Simulation summary

## Sc2IrCu (Fm-3m), neutral Sc(Ir), 32-atom simulation cell, with respect to the elemental phases
PET-OMat-S (machine-learned potential) results
formation energy: 3.38 eV

## K2NaInI4 (P2/m)
HSE06 results
lattice constant a: 8.520 Å
lattice constant b: 4.926 Å
lattice constant c: 8.591 Å

## Mg5AgSn4 (P4/mmm)
PBEsol results
remark: without LO-TO splitting
highest zone-center phonon frequency: 218 cm⁻¹

## Y3Sc2 (C2/c), (001) facet, 4.1 Å thick
LDA results
computed band gap: 0.00 eV

## Mo5S7SeTe2, I(Te) (site 2 of 2) in a sheet, I doping level: 25%
r²SCAN results
height between the outermost atoms: 4.179 Å
mean distance from the doped site to its 3 nearest neighbours: 2.865 Å
change in area per atom: 0.330 %

## Ag4Ga4Se7S (P1)
PBEsol results
longitudinal speed of sound in a polycrystal: 3.900 km/s
transverse speed of sound in a polycrystal: 1.845 km/s
elastic Debye temperature: 214.6 K

## WC-type HfS (P-6m2), (11-20) facet, 10.1 Å thick
TASK results
density of states within about 0.2 eV of the Fermi level: 0.428 states/eV per atom

## AuAg4, (10-11)-oriented film, ~10 Å slab cut parallel to {733} of the cubic parent structure, with Cu occupying the outermost Ag sites
r²SCAN results
density of states within about 0.2 eV of the Fermi level: 0.244 states/eV per atom

## TiCu2Al (Fm-3m), (110) surface, 8.4 Å film
HISS results
density of states within about 0.2 eV of the Fermi level: 0.435 states/eV per atom

## elpasolite Rb2NaCrF6, (110) facet, 8.9 Å thick
HISS results
net magnetic moment: 0.30 μB per atom

## epsilon-InSe (P-6m2), Cd substituting for In (site 2 of 2), 1 in 16
r²SCAN+D3(BJ) results
lattice constant a: 4.046 Å
lattice constant c: 16.53 Å
mean distance from the doped site to its 4 nearest neighbours: 2.668 Å
change in volume per atom: -0.908 %

## Mg6Pd2AlGa (Pmm2)
rev-vdW-DF2 results
density of states within about 0.4 eV of the Fermi level: 0.345 states/eV per atom

## Fe3CoNi12 (Amm2)
EAM (force field) results
volume: 11.0 Å³ per atom

## CaMgSb2, (100)-oriented film, t_film ≈ 9 Å, surface ∥ parent {100}_tet, Cd replacing the outermost Mg
LDA results
ionization potential: 4.13 eV

## Ta4Al3 (P6/mmm)
HSE06 results
density of states within about 0.4 eV of the Fermi level: 0.589 states/eV per atom

## Mg14MnBi (P-6m2), Ca substituting for Mg (next to 2 Bi and 10 Mg), 1 in 42
HSE06 results
density of states within about 0.4 eV of the Fermi level: 0.385 states/eV per atom
spin polarisation near the Fermi level: -11.37 %
net spin moment of the cell: 13.67 μB
largest spin moment on one atom: 4.651 μB